DFT results

rev-vdW-DF2 predicts that carbon (R-3m) (under uniaxial strain of -0.5% in the [1-100] direction) has an energy relative to the unstrained cell of 0.730 meV/atom and a uniaxial stress, positive in tension of -5.018 GPa.
MACE-MPA-0 (machine-learned potential) predicts that Co5Pd2 (C2/m) (+3% biaxial strain in the (100) plane) has an energy relative to the unstrained cell of 19.74 meV/atom and a mean in-plane stress, positive in tension of 7.866 GPa.
PBE+D3(BJ) predicts that In4GaP2Sb3 (R3m) (+1.6% uniaxial strain along [0001]) has an energy relative to the unstrained cell of 1.942 meV/atom and a uniaxial stress, positive in tension of 1.305 GPa.
PET-OMat-S (machine-learned potential) predicts that TaMo2N3 (P-6m2) ([0001] axis strained by +2%, remaining dimensions unchanged) has an energy relative to the unstrained cell of 9.562 meV/atom and a uniaxial stress, positive in tension of 14.44 GPa.
MACE-MPA-0+D3(BJ) (machine-learned potential) gives In4GaAl2P7 (R3m) ([0001] axis strained by -3%, remaining dimensions unchanged) an energy relative to the unstrained cell of 10.03 meV/atom and a uniaxial stress, positive in tension of -4.618 GPa.
PET-OMat-S (machine-learned potential) gives HZO (P-4m2) (biaxially strained by +0.8% in the (001) plane) an energy relative to the unstrained cell of 2.488 meV/atom and a mean in-plane stress, positive in tension of 4.313 GPa.
PET-OMat-S (machine-learned potential) gives TaNbV2N4 (Pmm2) (biaxially strained by +3% in the (001) plane) an energy relative to the unstrained cell of 39.57 meV/atom and a mean in-plane stress, positive in tension of 20.34 GPa.
MACE-MPA-0 (machine-learned potential) predicts that orthorhombic tridymite (silica) (C2221) (under uniaxial strain of +4.5% in the [010] direction) has an energy relative to the unstrained cell of 6.731 meV/atom and a uniaxial stress, positive in tension of 3.331 GPa.
PET-OMat-S (machine-learned potential) gives HgCr2S4 (Fd-3m) (-1% uniaxial strain along [001]) an energy relative to the unstrained cell of 0.306 meV/atom and a uniaxial stress, positive in tension of -0.518 GPa.
PET-OMAD-S+D3(BJ) (machine-learned potential) gives Sn3SiGe4 (P3m1) (biaxially strained by -1.2% in the (11-20) plane) an energy relative to the unstrained cell of 2.426 meV/atom and a mean in-plane stress, positive in tension of -1.265 GPa.
PBEsol gives In3GaSb4 (P3m1) (biaxially strained by +1.5% in the (0001) plane) an energy relative to the unstrained cell of 4.222 meV/atom and a mean in-plane stress, positive in tension of 1.344 GPa.
PET-OMat-S (machine-learned potential) predicts that CsW2O6 (Fd-3m) (-2% biaxial strain in the (001) plane) has an energy relative to the unstrained cell of 9.550 meV/atom and a mean in-plane stress, positive in tension of -4.862 GPa.
PET-OMAD-S (machine-learned potential) predicts that LaCuOTe (P4/nmm) (+6.75% shear strain between [110] and [001]) has an energy relative to the unstrained cell of -0.616 meV/atom and a shear stress of 0.788 GPa.
r2SCAN gives SnGeO4 (I-4m2) (+1.2% uniaxial strain along [001]) an energy relative to the unstrained cell of 0.784 meV/atom and a uniaxial stress, positive in tension of 1.958 GPa.
PET-MAD-S 1.6 (machine-learned potential) gives Sc6InN7 (Immm) (+6.75% shear deformation between [100] and [001]) an energy relative to the unstrained cell of 21.39 meV/atom and a shear stress of 9.005 GPa.
rev-vdW-DF2 gives PbSnO2 (P4mm) ((001) biaxial strain, ε∥ = +3.6%, ε⊥ = 0) an energy relative to the unstrained cell of 20.45 meV/atom and a mean in-plane stress, positive in tension of 4.656 GPa.
PBEsol predicts that Cs4MgAs2Cl12 (R-3m) (biaxially strained by +1% in the (10-10) plane) has an energy relative to the unstrained cell of 0.414 meV/atom and a mean in-plane stress, positive in tension of 0.310 GPa.
rev-vdW-DF2 gives ScGe2SbTe5 (P3m1) (biaxially strained by -3% in the (0001) plane) an energy relative to the unstrained cell of 14.56 meV/atom and a mean in-plane stress, positive in tension of -2.731 GPa.
PET-OMat-S+D3(BJ) (machine-learned potential) gives chalcopyrite beryllium silicon nitride (under uniaxial strain of +1.2% in the [001] direction) an energy relative to the unstrained cell of 1.222 meV/atom and a uniaxial stress, positive in tension of 3.912 GPa.
MACE-MPA-0 (machine-learned potential) predicts that InGa2Al2Sb5 (Imm2) (biaxially strained by +2% in the (100) plane) has an energy relative to the unstrained cell of 7.301 meV/atom and a mean in-plane stress, positive in tension of 1.846 GPa.
Stillinger-Weber (force field) gives hexagonal cadmium telluride ((0001) biaxial strain, ε∥ = +3%, ε⊥ = 0) an energy relative to the unstrained cell of 12.50 meV/atom and a mean in-plane stress, positive in tension of 1.851 GPa.
PET-OMAD-S (machine-learned potential) gives Ga3Li (Pm-3m) ((111) biaxial strain, ε∥ = -2.4%, ε⊥ = 0) an energy relative to the unstrained cell of 9.068 meV/atom and a mean in-plane stress, positive in tension of -3.337 GPa.
PET-OMat-S (machine-learned potential) gives sodium hydride (Fm-3m) (under uniaxial strain of +2.4% in the [001] direction) an energy relative to the unstrained cell of 0.964 meV/atom and a uniaxial stress, positive in tension of 0.896 GPa.
PET-OMat-S (machine-learned potential) gives TaNbW2S8 (Cmmm) (+4.5% shear deformation between [001] and [100]) an energy relative to the unstrained cell of 8.349 meV/atom and a shear stress of 3.015 GPa.